DFT results

Task: estimate the PBE+D3(BJ) result for a 2D form of ordered W0.5Mo0.5Se1.5Te0.5 (space group Pmn21) (1L).
Answer: cleavage energy 0.6 J/m2